Calculated properties

| formula | space group | case | functional | remark | result |
|---|---|---|---|---|---|
| tantalum niobium titanium carbide (TaNb4Ti2C7) | R-3m | N incorporated on the C sublattice (next to 6 Ti), 14.3% N doping | HLE17 | - | density of states within about 0.4 eV of the Fermi level 0.398 states/eV per atom |
| RuNi | P3m1 | Cu substituting for Ni (site 3 of 4), 25% Cu | optB86b-vdW | - | density of states within about 0.4 eV of the Fermi level 1.215 states/eV per atom |
| Y8FeGa2 | C2/m | - | PBEsol | - | density of states within about 0.4 eV of the Fermi level 0.976 states/eV per atom |
| vanadium platinum telluride (VPt3Te8) | P-3m1 | neutral Te vacancy (site 1 of 4), supercell size: 36 atoms | r2SCAN+D3(BJ) | - | density of states within about 0.4 eV of the Fermi level 0.406 states/eV per atom; spin polarisation near the Fermi level 36.56 %; net spin moment of the cell 6.16 μB; largest spin moment on one atom 2.243 μB |
| Au-Ag-Zn compound Au5Ag2Zn5 | C2/m | - | HSE06 | - | density of states within about 0.4 eV of the Fermi level 0.248 states/eV per atom |
| lanthanum lutetium rhodium boride (LaLuRh5B4) | Fmm2 | - | LAK | - | density of states within about 0.4 eV of the Fermi level 0.299 states/eV per atom |
| cubic Laves phase YbRh2 | - | neutral Rh vacancy, supercell size: 24 atoms | r²SCAN | 4f moments left out | density of states within about 0.4 eV of the Fermi level 0.825 states/eV per atom; spin polarisation near the Fermi level -3.17 %; largest spin moment on one atom 0.056 μB |
| hafnium niobium aluminum carbide (Hf4Nb2Al3C3) | C2/c | neutral C self-interstitial, supercell size: 24 atoms | HSE06 | - | density of states within about 0.4 eV of the Fermi level 0.287 states/eV per atom |